Simulation summary

The (110) facet of MgRh2Si in Fm-3m (10.5 Å film) was studied in r2SCAN+D3(BJ) (remark: doubtful), where its density of states within about 0.2 eV of the Fermi level equals 0.338 states/eV per atom.
ScInAl2N4 in C2/m was studied in PBEsol, where its elastic Debye temperature equals 779.9 K.
The (010) facet of CuHgInTe3 in Cm (11.1 Å film) was studied in WC, where its electron affinity equals 4.2 eV.
Within r2SCAN, the point defect Mn_Co in CoO2Pt in R-3m (1 in 7) is found to have a lattice constant a of 2.836 Å, a lattice constant c of 17.88 Å, a mean distance from the doped site to its 6 nearest neighbours of 1.949 Å and a change in volume per atom of 1.488 %.
The (10-10) facet of AsCrRh in P-62m (16.6 Å film) was studied in PBEsol (remark: not the ground state), where its net moment equals 1.1 μB/atom.
Within r2SCAN+rVV10, the (100) facet of Co4Ge6Hf in I-42m (9.2 Å film) is found to have a work function of 4.6 eV.
Within PBEsol, Mn3S8Y3 in R-3m (remark: not the ground state) is found to have a density of states within about 0.4 eV of the Fermi level of 0.190 states/eV per atom, a spin polarisation near the Fermi level of 75.91 % and a largest spin moment on one atom of 4.105 μB.
The (11-20) facet of ordered In0.4Al0.6P in R3m (8.0 Å film) was studied in PET-OMAD-S (machine-learned potential), where its surface energy equals 0.8 J/m2.